Calculations on monoclinic P21/c Hf0.25Zr0.75O2 with 3.12% cation-site Ba doping and 1.56% of O sites vacant for charge compensation (unstressed, disorder represented by a single Zr24Hf7BaO63 quasirandom cell) with r²SCAN+rVV10 (remark: not checked against measurements) yield an energy relative to the polar orthorhombic Pca2_1 phase of -21.7 meV per formula unit.
Calculations on a complex of a Sc substitutional on Hf and a vacancy on the O sublattice (Sc_Hf–V_O) in monoclinic hafnium dioxide (charge 0, spin 1/2, on the O site with 3 Hf at a mean 2.08 Å, about C1 symmetry, nucleus: Hf with 6 O at 2.03 to 2.22 Å, with the most spin) with HSE06 (remark: hardly checked against measurements for such a metal; the orbital term is left out, and may be large; the isotropic part lacks core polarization) yield an A_iso(¹⁷⁷Hf) of 175 MHz and a ¹⁷⁷Hf anisotropic hyperfine parameter b (A∥ = a + 2b) of 13.5 MHz.
With LDA, we obtain for monoclinic P21/c ZrO2 with 12.5% cation-site Tb doping and 3.12% of O sites vacant for charge compensation (unstressed, disorder represented by a single Zr28Tb4O62 quasirandom cell) (remark: not checked against measurements) a ⟨ε∞⟩ of 5.13.
Calculations on nitrogen on the oxygen site near the interface of a-Al2O3 on a-InGaZnO4 (at a depth of 2.6 Å in amorphous Al2O3 from interface 2, 2-fold coordinated by Al) with HSE06 (remark: one site in one model; its depth differs with its charge) yield a M_tot (spin) for charge state +4 of 1 μ_B, a distance from the N atom to its nearest bonded neighbor, O, in the +4 charge state of 1.320 Å, an IAO charge of the N atom, charge state +4 of 0.13 e and a maximum on-site spin moment from Hirshfeld partitioning, on N, charge state +4 of 0.63 μ_B.
Calculations on a complex of an Al substitutional on Si and a Hf substitutional on Si (Al_Si–Hf_Si) in beta-trisilicon tetranitride (charge 0, spin 1/2, about Cs symmetry, nucleus: N with 1 Si at 1.72 Å, 1 Al at 1.86 Å and 1 Hf at 2.02 Å, with the most spin) with HSE06 yield a net p-electron spin within the atom's projector augmented-wave sphere of 0.456 electrons.
With r²SCAN+rVV10, we obtain for Zr in place of Hf at the 180° domain wall on (010) in polar orthorhombic (Pca21) HfO2 (with the tetragonal pattern kept and the polar layers in register, at -2% biaxial strain across the polar axis, charge 0, defect at (0, 0, 0) of the non-polar parent's cell, one defect per 52 Å² of wall, wall moving with oxygen staying in its cation tetrahedron) (remark: not checked against measurements) a barrier to the wall stepping through the defect in the more favorable direction of 0.117 eV, a migration barrier for the domain-wall step through the defect, harder direction of 0.165 eV, a maximum cumulative energy rise as the domain wall passes the defect, easier direction of 0.203 eV, a maximum cumulative energy rise as the domain wall passes the defect, harder direction of 0.209 eV and an Eb of the pristine domain wall (same wall area) of 0.163 eV.
With r2SCAN, we obtain for a complex of an As-on-Ga antisite and a B substitutional on Ga (As_Ga–B_Ga) in gallium monoarsenide (most favourable atomic arrangement for each defect charge) a relaxation volume in charge state +2 with the Fermi level at the valence band maximum of -13.5 Å³, a relaxation volume ΔV_rel of the +2 charge state, Fermi energy at the conduction band edge of 22.0 Å³, a lowest (most negative or least positive) strain derivative of the formation energy among defect orientations, (001) biaxial tension, charge state +2, Fermi level at the valence band maximum of 68 meV/%, an upper bound over defect orientations of the formation energy change per unit tensile biaxial strain in the (001) plane, charge +2, Fermi level at VBM of 74 meV/%, a rate of change of the formation energy with uniaxial-stress tensile strain along [110], q = +2, Fermi energy at the valence band edge, lowest value over orientations of 32 meV/% and a maximum strain derivative of the defect formation energy over orientations, uniaxial tension along [110], charge state +2, Fermi level at the VBM of 38 meV/%.
With binary-encounter-Bethe (BEB) theory on G0W0 levels//ωB97X-D3(BJ), we obtain for gaseous NbF2 (name: niobium difluoride) (remark: not checked against measurements) a Maxwellian electron-impact ionization rate coefficient at Te = 2 eV of 4.1e-16 m³/s, a Maxwellian electron-impact ionization rate coefficient at Te = 3 eV of 2.4e-15 m³/s, a Maxwellian electron-impact ionization rate coefficient at Te = 5 eV of 1.2e-14 m³/s and a Maxwellian electron-impact ionization rate coefficient at Te = 10 eV of 5.5e-14 m³/s.
Calculations on the gas-phase dissociation AcOnBu → nBu + OAc (parent molecule: butyl acetate) with CCSD(T)//ωB97X-D3(BJ) (remark: not checked against measurements) yield a D_0 of 3.85 eV.
Calculations on the band of the Si-Si stretch of SiH bonded to two Cl and Si (mixed with the motion of the slab's own bonds; symmetric Si-Cl stretch of Cl bonded to Si; one mode per cell) at the reacting site after the step SiHCl3(g) → SiHCl2* + Cl* (at two neighbouring top atoms (bare Si and bare Si)) on otherwise H-terminated Si(111) (computational cell 1.2 nm² in area) with r²SCAN+rVV10 (remark: the product may have lower forms; less sure, as it couples to atoms that were held) yield a relative weight of the specified vibration in the band of 39 %.
With B2GP-PLYP-D3(BJ)//ωB97X-D3(BJ), we obtain for the gas-phase dissociative ionization e⁻ + NbF5(NHMe2) → NbF5 + HNMe2⁺ + 2 e⁻ (remark: not checked against measurements) a minimum energy thermochemically required for the reaction at 0 K of 9.62 eV.
With r²SCAN+rVV10, we obtain for a polar Pca2_1 ZrO2(111) slab between the (0001) faces of two ruthenium electrodes shorted together (6 cation planes thick, hcp Ru strained to fit the film, abrupt single-domain model, polarization counted from cubic fluorite, with 1/2 F added for each outermost cation at its top interface, polarized away from the top interface) (remark: not checked against measurements) a Pz(mid-film structure) − Pz(cubic fluorite) at zero field of 33.9 μC/cm², a D at the film center of 34.6 μC/cm², an out-of-plane strain at the film centre with respect to bulk constrained to the same in-plane lattice of -0.1 % and a mean cation–anion relative polar displacement along the plane normal in the bulk of 0.17 Å.
With harmonic transition-state theory on rev-vdW-DF2, we obtain for Co(CO)2* ⟶ Co(CO)* + CO* on Al/Co-terminated CoAl(110) with an AlCl areal density of 5.5 per nm² (slab area 0.91 × 10⁻¹⁴ cm² per cell) (remark: this method missed its lab check on clean surfaces' barriers; no saddle, as the path falls straight to the products) a 300 °C reverse rate constant per site at unit coverages, log10(k/s⁻¹) of 9.6.
Calculations on the elementary step *Al(N(CH3)2)3Cl → *Al(N(CH3)2)3 + *Cl over the Al-terminated NiAl (100) facet with RPBE//rev-vdW-DF2 (remark: DFT didn't follow the whole path) yield an activation energy (Ea) relative to the adsorbed reactant state of 0.32 eV.
With r2SCAN, we obtain for N on O's site next to Si on Y's site in cubic Y2O3 (space group Ia-3) (charge +1, C1 symmetry, local vibrational mode: the 4th highest of 5) (remark: its lab check passed, but had no case like this) an isotopic shift Δν in the harmonic approximation (³⁰Si relative to ²⁸Si at the Si atom of the defect) of -3.0 cm^-1, an isotopic shift in harmonic frequency on replacing the defect's ¹⁴N with ¹⁵N of -9.9 cm^-1 and a harmonic wavenumber shift Δν for ¹⁸O-for-¹⁶O substitution at one oxygen atom 1.69 Å from the defect's silicon of -15.2 cm^-1.
Calculations on the band of the antisymmetric Hf-N stretch of N bonded to two C and Hf (mixed with the rock of CH3 bonded to N; symmetric N-C stretch of CH3 bonded to N; 2 modes per cell) at the reacting site after the step Ge-H* + Hf(NMe2)4 → Ge-Hf(NMe2)3* + HNMe2 on H–Ge(100)(2×1) with one Ge–H bond per dimer atom (computational cell 1.3 nm² in area) with PBEsol (remark: the product may have lower forms) yield a d_avg of the bonds involved in the stretching mode of 2.002 Å.
Calculations on the reactant complex of the gas-phase oxidative addition Ru(CH3)Cp(CO) + Cl2 → Ru(CH3)CpCl2(CO) (singlet spin state) with ωB97X-D3(BJ) yield a length of the chlorine–chlorine bond that breaks during the reaction of 2.08 Å, a Mayer index for the Cl–Cl bond that undergoes scission of 0.86, an internuclear distance R(Ru–Cl) for the shorter bond formed on going from reactants to products of 2.26 Å, a Mayer bond order (MBO) of the shorter Ru–Cl bond made in the reaction of 0.73, a r(Ru–Cl) for the longer of the bonds formed in the reaction of 3.67 Å and a Mayer bond order of the longer Ru-Cl bond formed in the reaction of 0.15.
Calculations on N on O's site with added F near the interface of amorphous SiO2 on amorphous InGaZnO4 (6.5 Å into the amorphous InGaZnO4 from interface 1) with HSE06 (remark: one site in one model; a metastable level; the glass itself may hold the carrier; its depth differs with its charge; this method missed its lab check) yield an ε(-1/-2) − E_VBM, a-InGaZnO4 of 1.63 eV.
With LAK on r²SCAN geometries, we obtain for an O atom (bonded to 3 Ga; 3.11 Å from the defect) at an O vacancy holding one H (charge -1; as H on metal; the missing O was bonded to 3 In and 1 Ga; nearest metals In at 2.1 Å, In at 2.2 Å, Ga at 2.5 Å, In at 2.7 Å and In at 3.6 Å) in amorphous In-Ga oxide (In:Ga = 3:1) (remark: such values missed their lab check; a learned potential made the glass; it may ionize in a larger cell; metals trap two of the electrons, and in HSE06 such forms are almost never as stable as charge +1) a ¹⁷O C_Q of 4.74 MHz.
Calculations on a Ga atom (bonded to 4 O; 3.48 Å from the defect) at an O vacancy (charge 0; the missing O was bonded to 1 In and 2 Ga; nearest metals Ga at 1.4 Å, Ga at 1.5 Å, In at 3.3 Å, In at 3.4 Å and Ga at 3.5 Å) in a-InGaZnO (In:Ga:Zn = 1:2:1) with HSE06 on r²SCAN geometries (remark: such values missed their lab check; a learned potential made the glass; includes a lasting rearrangement of the glass) yield a ⁷¹Ga NMR quadrupolar coupling parameter C_Q of -15.1 MHz.
With DD-RSH-CAM, we obtain for Ti on In's site in InAl3As4 (space group P-43m) (an ordered alloy) (remark: this method missed its lab check on levels) a ZPL for capture of a valence-band hole (initial charge state -1) of 1.52 eV, a relaxation energy E_rel (hole capture, initial charge -1) of 0.15 eV, an average vibrational quantum for hole capture by a center of charge -1 of 35 meV, a lower bound on the Huang–Rhys factor S for hole capture in charge state -1 of 4.3, a crossing-point barrier for nonradiative multiphonon hole capture by the center in charge state -1 of 3.13 eV and a peak emission energy Eem for hole capture at charge -1 (if radiative) of 1.37 eV.
With PBEsol on HSE06 geometries, we obtain for a Ru substitutional on Ge (Ru_Ge) in tetragonal germanium oxide (charge +1, spin 3/2, about D2h symmetry, nucleus: Ge with 6 O at 1.85 to 1.91 Å, 2.93 Å from the atom with the most spin, mean of 2 alike) (remark: not a gapped ground state in this method; the isotropic part lacks core polarization) an isotropic hyperfine coupling A_iso of the ⁷³Ge nucleus of -8.64 MHz and a uniaxial part (A∥ − A_iso)/2 of the Ge-73 hyperfine tensor of -0.40 MHz.
Calculations on the etch step (*O)SiF3 + F(g) → *O• + SiF4(g) (F• breaking the last Si-O back bond, from the Si side; once the site has reacted with 2 HF) on α-cristobalite SiO2(101) with 4.9 × 10¹⁴ F atoms per cm² (periodic surface cell, 1.63 nm² in area) with HSE06-D3(BJ)//r²SCAN+rVV10 (remark: this method missed its lab check on barriers; a barrierless path may exist; semilocal DFT tends to lower or remove radicals' barriers) yield a barrier height measured from the adsorbed state of 0.40 eV, an energy of the TS referenced to the separated reactants of 0.36 eV, an activation energy of the reverse reaction, measured from the adsorbed products of 1.24 eV and an overall activation barrier including product desorption (maximum energy increase from any state to a subsequent one) of 0.40 eV.
Calculations on the IrO2(110)-supported Cu_4 cluster (bare support) (unreacted with the surface) with PBEsol (remark: the same calculation in r2SCAN+rVV10 missed its lab check; may include a change of the surface itself; the thin slab distorts) yield an energy of the heaped or upright form relative to the flat-lying form of 1.11 eV.
Calculations on aqueous [Zn(C2H4NO2)3]⁻ (octahedral, singlet, ligand bound by 3 amine N and 3 carboxyl O; ligand, in any protonation state: glycinate) with B3LYP-D4/C-PCM with 12 explicit outer waters yield an average bond distance between Zn and the amine N of the ligand of 2.148 Å, a mean zinc–carboxyl oxygen bond length of 2.166 Å, a number of solute–H···OH₂ hydrogen bonds to the outer waters of 4 and a number of H-bonds accepted by the solute from the outer waters of 8.
Calculations on a Co substitutional on Al (Co_Al) in aluminium nitride (charge state +1, 5 unpaired electrons, free-carrier scattering neglected, defect concentration 1 × 10²⁰ cm⁻³, directionally averaged) with HSE06 (partly with r²SCAN force constants) + T-matrix and Boltzmann transport (remark: the same calculation in r2SCAN missed its lab check on dopants that give free carriers; the defect's scattering is probably a little low; leaves out scattering by the defect's spin or reorientation) yield a phonon heat conductivity at a temperature of 200 K of 308 W/mK, a phonon heat conductivity at a temperature of 400 K of 142 W/mK and a phonon heat conductivity at a temperature of 600 K of 95.5 W/mK.
Calculations on the reaction AlCpI2* → AlCpI* + I* on Al-terminated Ni2Al3(10-11) with RPBE//rev-vdW-DF2 yield a TS energy vs. gas-phase reactant of -1.21 eV.
With HSE06 (relaxed in HSE06), we obtain for F_O in amorphous Ga-Zn oxide (Ga:Zn = 1:5) (on a fourfold-coordinated O site with Zn neighbors at 1.93, 1.95, 1.95 and 2.02 Å in the defect-free host) (remark: a learned potential made the glass; not checked against measurements; one site in one model) an O-vacancy filling reaction energy vs. ½F2 (q_empty = +2, q_filled = +1, EF at CBM, favorable below zero) of -5.56 eV.
Calculations on a C atom (in C12H10Co2O6; bonded to O and Co; one of 5 alike) of reacted dicobalt hexacarbonyl tert-butylacetylene (rearranged) on hydroxylated monoclinic ZrO2(-111), with 4.5 bridging OH per nm² (coverage 0.75 per nm²) with HSE06 ΔSCF on r²SCAN+rVV10 geometries (remark: not checked against measurements; other products may be lower; less sure, as electrons probably drifted into a level that the hole pulls down) yield a core-level C 1s binding-energy shift (relative to C bonded to O and Co in gaseous CCTBA, a mean over 6 such atoms) of -0.93 eV.
Calculations on tetragonal copper dialuminide (space group #140) (C16, [001](110) shear, all other σij = 0) with r2SCAN yield an ε⊥ (normal to the slip plane) at shear strain γ = 21% of 3.8 % and an ε⊥ (normal to the slip plane) at shear strain γ = 22.8% of 4.3 %.
With LDA on r²SCAN+rVV10 geometries, we obtain for a shorted capacitor of polar (Pca21) Hf0.5Zr0.5O2 (001) between W(110) electrodes (8 cation planes thick, ordered alloy, bcc W strained to fit the film, abrupt single-domain model, polarization counted from cubic fluorite, polarized from bottom to top, with one added H atom in the bottom electrode, one per 79 Å², neutral cell) (remark: not checked against measurements) an uncorrected formation energy of the extra H referenced to H2 at 0 K of 0.25 eV.
With ωB97M-V with measured sublimation enthalpies and rev-vdW-DF2's formation energy of the solid, we obtain for the reaction Mo(C6H6)2(g) + 8/3 SiH3Cl(g) → MoSi2(s) + 2 C6H6(g) + 2/3 SiCl4(g) + 4 H2(g) (remark: this method missed its lab check) a ΔH_rxn(298 K) of -3.99 eV.